Simulation summary

We ran DFT-r2SCAN on ScNiLaS3 (space group No. 11) and found that its ρ × λ (worst axis) is 613 ×10⁻¹⁶ Ω m².